Simulation summary

Q: What does PET-OMAD-S+D3(BJ) (machine-learned potential) give for baddeleyite-type hafnium oxide?
A: The isotropic average of the lattice thermal conductivity tensor at room temperature is 14.15 W/mK and the average lattice thermal conductivity of the isotopically pure crystal at room temperature is 14.21 W/mK.
In experiments on it, the thermal conductivity is 1.14 W/(m K) (monoclinic).

Task: estimate the M05 result for Ba2HfPtO6 (space group Fm-3m).
Answer: theoretical bandgap 4.8 eV